{"formula": "O9SiSn2Zn3", "sg": "C2", "xc": "LMBJ", "conduction-band effective mass [m_e]": 0.50}
{"formula": "Ba4Ge7Ni4Si", "sg": "Cm", "xc": "PBEsol", "mean atomic volume [Å³/atom]": 21}
{"formula": "S4SnTi", "sg": "P-3m1", "xc": "PBEsol+DMFT", "maximum long-time d-shell magnetic moment in the paramagnetic phase [μB]": 0.032, "maximum equal-time d-shell moment [μB]": 1.389}
{"formula": "Al3Cu2NiY3", "sg": "P31m", "case": "neutral Cu self-interstitial (Cu_i), 27-atom cell", "xc": "r2SCAN", "electronic DOS in a window of about ±0.4 eV centered on the Fermi energy [states/eV per atom]": 0.584}
{"formula": "CdPb4S5", "sg": "Immm", "xc": "HSE06", "mean atomic volume [Å³/atom]": 25}
{"formula": "GePdPt", "sg": "P6_3mc", "xc": "PBEsol", "bulk modulus [GPa]": 172}
{"formula": "FHK2", "sg": "R-3m", "xc": "HSE06", "computed min. direct gap [eV]": 5.606, "hole effective mass (harmonic mean over directions) [m_e]": 3.878}
{"formula": "AgCl6Cs2Ga", "sg": "Fm-3m", "case": "(110)-oriented surface, 14.3 Å film", "xc": "LDA", "electron affinity χ [eV]": 5.4}